Simulation summary

crystal & case & functional & remark & energy of reaction with all species adsorbed separately [eV] \\
\hline
reaction Rh(acac)3* + H* → Rh(acac)2* + Hacac* on Rh(111) & Hacac: acetylacetone (enol), acac: acetylacetonate & RPBE//rev-vdW-DF2 & this method puts whole depositions too far uphill & -0.27 \\